Computed values

Task: estimate the r2SCAN on r2SCAN+rVV10 geometries result for a C atom (in C7H10Pt; bonded to H and 2 C; one of 2 alike) of reacted Pt(MeCp)Me3 (split into C7H10Pt (on Co) and 2 × CH3 (on Co)) on bare Co(0001) (coverage 1.19 per nm²) (remark: other products may be lower).
Answer: Q$_{Bader}$ of C (ground state) -0.04 e, final-state partial charge on C from Bader analysis, including the charge of the core hole -1.23 e, increase in the adsorbate's Bader electron population with the core hole (an overestimate of the charge transfer) 0.86 and initial-state ΔBE(C 1s) range across like atoms (max − min) 0.25 eV

Task: estimate the r2SCAN on r2SCAN+rVV10 geometries result for a C atom (bonded to H, N and C; one of 2 alike) of intact adsorbed pyridine on Ru(0001) slab with an ordered (2×2) overlayer of O adatoms in threefold hcp positions (¼ monolayer) (adsorbed at a surface density of 0.99 × 10¹⁴ per cm²).
Answer: Q$_{Bader}$ of C (ground state) 0.49 e, final-state partial charge on C from Bader analysis, including the charge of the core hole -0.76 e and increase in the adsorbate's Bader electron population with the core hole (an overestimate of the charge transfer) 0.77

Q: What does r2SCAN on r2SCAN+rVV10 geometries give for a C atom (in C2H5Zn; bonded to 3 H and C) of reacted ZnEt2 (split into C2H5Zn (on O) and C2H5 (on Al)) on amorphous Al$_{2}$O$_{3}$ surface at a coverage of 7.2 OH per nm² (adsorbed at a surface density of 0.45 × 10¹⁴ per cm²) (remark: one small patch, and a learned potential made the glass; the surface is metastable, as it has a lower form; other products may be lower)?
A: The Q$_{Bader}$ of C (ground state) is 0.02 e, the final-state partial charge on C from Bader analysis, including the charge of the core hole is -1.08 e and the increase in the adsorbate's Bader electron population with the core hole (an overestimate of the charge transfer) is 0.12.

Task: estimate the r2SCAN on r2SCAN+rVV10 geometries result for a C atom (bonded to O and Mo, and to O of the surface) of intact adsorbed Mo(CO)6 on hydroxylated monoclinic HfO2(-111), with 2.3 terminal OH and 2.3 bridging OH per nm² (coverage 0.76 per nm²) (remark: a bond of the surface opens; less sure, as electrons probably drifted into a level that the hole pulls down).
Answer: final-state partial charge on C from Bader analysis, including the charge of the core hole 0.38 e and increase in the adsorbate's Bader electron population with the core hole (an overestimate of the charge transfer) 0.71

Task: estimate the r2SCAN on r2SCAN+rVV10 geometries result for a C atom (in a molecule with no bond to the surface; bonded to H, 2 C and Hf; one of 10 alike) of intact adsorbed HfCp2Cl2 on amorphous SiO$_{2}$ surface at a coverage of 4.1 OH per nm² (adsorbed at a surface density of 0.69 × 10¹⁴ per cm²) (remark: one small patch, and a learned potential made the glass; the surface is metastable, as it has a lower form).
Answer: Q$_{Bader}$ of C (ground state) -0.08 e, final-state partial charge on C from Bader analysis, including the charge of the core hole -1.32 e, increase in the adsorbate's Bader electron population with the core hole (an overestimate of the charge transfer) 0.05 and initial-state ΔBE(C 1s) range across like atoms (max − min) 0.15 eV

Q: What does r2SCAN on r2SCAN+rVV10 geometries give for a C atom (bonded to O and Co) of intact adsorbed CoCp(CO)2 on clean amorphous InGaZnO$_{4}$ (adsorbed at a surface density of 0.86 × 10¹⁴ per cm²) (remark: one small patch, and a learned potential made the glass; a bond of the surface opens)?
A: The Q$_{Bader}$ of C (ground state) is 0.99 e.

Task: estimate the r2SCAN on r2SCAN+rVV10 geometries result for a C atom (bonded to 2 H and 2 C; 2.5 Å above the adsorbate-free surface's top heavy atom) of intact adsorbed Ru(EtCp)2 on Ir(111) surface with a 1/4 ML (2×2) oxygen overlayer in fcc hollow sites (adsorbed at a surface density of 0.98 × 10¹⁴ per cm²) (remark: partly dissociated, with a bond stretched by over 18%; the hole is probably overscreened in this small cell).
Answer: final-state partial charge on C from Bader analysis, including the charge of the core hole -1.08 e and increase in the adsorbate's Bader electron population with the core hole (an overestimate of the charge transfer) 0.36

Task: estimate the r2SCAN on r2SCAN+rVV10 geometries result for a C atom (bonded to O and Cr, and to Ni of the surface; one of 2 alike) of intact adsorbed Cr(CO)6 on bare NiAl(110) (coverage 1.08 per nm²) (remark: at best metastable, as a reacted form is lower).
Answer: Q$_{Bader}$ of C (ground state) 0.43 e, final-state partial charge on C from Bader analysis, including the charge of the core hole -0.30 e and increase in the adsorbate's Bader electron population with the core hole (an overestimate of the charge transfer) 1.14